Computed values

lone ruthenium adatom on suspended monolayer graphene with a subnanometre pore of one missing C6 ring, its 6 rim atoms replaced by nitrogen, at its energetically most favourable site by r²SCAN+rVV10 => vertical distance from the sheet midplane 0.00 Å, Bader charge on the Ru atom 0.91 e, shortest Ru–N distance d_min 2.00 Å
wurtzite ZnO [P63mc], Al on Zn's site next to a vacancy of Zn, charge 0, spin 1/2, about C1 symmetry, nucleus: O with 3 Zn at 2.00 to 2.01 Å, with the most spin by HSE => isotropic hyperfine parameter a for ¹⁷O -55.1 MHz, ¹⁷O anisotropic HFCC A_aniso (A∥ = A_iso + 2A_aniso) -127 MHz, electric quadrupole interaction constant eQV_zz/h of O-17 -13.3 MHz, electric field gradient asymmetry parameter 0.00, atomic spin population (Voronoi partitioning) 0.867 electrons, integrated s spin density inside the atomic PAW sphere 0.013 electrons
Sn silicate Sn-O scission by HF2⁻ (Sn(OH)3-OSi(OH)3 cluster, aqueous phase), extra explicit waters: 3, etchant: 1 M, path: new group binds to the metal first by r²SCAN-D4/SMD//B3LYP-D4 (remark: this method missed its lab check; the metal has fewer neighbors than in many solids, so may react far more easily than its film; the metal may hold too few waters; ωB97M-V's barriers on metals are below measured ones; forms with a further bridge, which can be much lower, were left out) => Gibbs energy of activation at 25 °C taken as the largest increase from the reactants or any preceding minimum 50.0 kJ mol⁻¹, base-10 logarithm of the per-bond Eyring rate in s⁻¹ at 25 °C and an etchant concentration of 1 mol L⁻¹ 4.0
4H-carborundum, antimony incorporated on the carbon sublattice (SbC), 4H phase, C h-site, charge state 0, spin magnetic moment 1 μB by GGA-PBEsol (remark: from a small supercell, whose images affect the defect strongly) => d(Sb–Si) for the 2 closest Si atoms 2.31 Å, d(Sb–Si) for the 3rd–4th nearest Si atoms 2.33 Å
clean copper (111) surface, reaction Hf(OiPr)4 → C12H27HfO4* + H* (by C-H scission; Hf(OiPr)4 = tetraisopropoxohafnium), 1.48 nm² surface unit cell by rev-vdW-DF2//r²SCAN+rVV10 (remark: r2SCAN+rVV10 missed its lab check on barriers) => surface reaction barrier starting from the adsorbed state 0.99 eV, TS energy relative to separated reactants -0.40 eV
oxygen impurity at the Σ5 (310)[001] symmetric tilt boundary in fcc iridium, solute coverage 1.07 atoms/nm² by GGA-PBEsol (remark: the same calculation in r2SCAN missed its lab check) => solute segregation energy from its most stable site in bulk Ir to the most favourable segregation site (negative for exothermic segregation) -1.58 eV
W2C (tungsten hemicarbide) [#162], vacancy-mediated migration of nickel, substitutional on the W site, paired with V_W by PBEsol on r²SCAN geometries (remark: not checked against measurements; activation energies built on it missed their lab check) => in-plane migration barrier, (001) plane 2.80 eV, upper bound on the migration barrier for three-dimensional diffusion 2.82 eV, highest saddle-point energy for solute jumps, relative to the most stable solute–vacancy pair 1.39 eV
amorphous oxide with a metal composition of In:Ga:Zn = 2:1:1, In atom (bonded to 5 O; 2.94 Å from the defect) at interstitial H (charge -1; as H on metal; nearest metals In at 1.8 Å, Zn at 2.0 Å, In at 2.8 Å, In at 2.9 Å and Ga at 2.9 Å) by HSE06 on r²SCAN geometries (remark: such values missed their lab check, which had only other elements; a learned potential made the glass; usually not the lowest form at this charge; the sign means little, as η is near 1) => quadrupole coupling constant C_Q of ¹¹⁵In 207 MHz